First-principles data

| formula | case | method | remark | lower limit of log10 of the uptake-rate ratio Mo(110)/AlN at 250 °C | lower limit of log10 of the uptake-rate ratio Mo(110)/AlN at 400 °C | lower limit of log10 of the uptake-rate ratio Mo(110)/AlN at 550 °C | upper limit of the log10 uptake-rate ratio Mo(110)/AlN at 250 °C | upper limit of the log10 uptake-rate ratio Mo(110)/AlN at 400 °C | upper limit of the log10 uptake-rate ratio Mo(110)/AlN at 550 °C |
|---|---|---|---|---|---|---|---|---|---|
| bare Mo(110) versus AlN(0001), with NH2 on three in four of the top Al atoms and NH3 on the rest | initial uptake of MoO2Cl2 after the inhibitor bis(dimethylamino)dimethylsilane (100 Pa; a full layer wherever it stays), precursor at 10 Pa | transition-state theory on rev-vdW-DF2//r2SCAN+rVV10 (no better than guessing on published processes) | this method missed its lab check on sticking probabilities; first steps on ideal surfaces, not a film's selectivity; the limits are for a further step that takes 1 s or no time; this approach missed its lab check on selectivity; uptake on AlN is rough; uptake on Mo(110) is rough | 3.9 | 4.3 | 4.3 | 7.1 | 6.8 | 6.3 |